{"formula": "aqueous-phase [Zr(NH₃)(OH)₄(H₂O)]", "case": "distorted octahedral, singlet", "xc": "B3LYP-D4/C-PCM with no outer waters", "Zr–NH3 bond length [Å]": 2.433, "minimum Zr–OH bond distance [Å]": 2.023, "d_max(Zr–OH) [Å]": 2.039, "Zr–Ow bond distance [Å]": 2.382}